Within PBEsol, HfZr₂TiN₄ (space group No. 12) is found to have a formation enthalpy of -1.94 eV per atom.
TiNiGePb (space group Pmn21) was studied in LDA (remark: doubtful: it includes the strain energy of another functional's geometry), where its formation enthalpy equals -0.27 eV per atom.
Within r2SCAN, CuSrLaTeO6 (space group F-43m) is found to have a formation enthalpy of -2.12 eV per atom.
Within PBE, Ca₂ZrTiO₆ (space group No. 123) (remark: doubtful: it includes the strain energy of another functional's geometry) is found to have a formation enthalpy of -3.06 eV per atom.